Task: estimate the rev-vdW-DF2 result for Rh(CH3)(PF3)2* + H* -> Rh(PF3)2* + CH4* on Rh (111).
Answer: Rh-C bond length in the transition state (breaking bond) 2.23 angstrom, length of the forming C-H bond in the transition state 1.52 angstrom, transition-state imaginary-mode wavenumber with immobile slab atoms, sign dropped 962 cm⁻¹, q_ads(TS), net Bader charge 0.00 e and zero-point energy contribution to the forward activation barrier -0.03 eV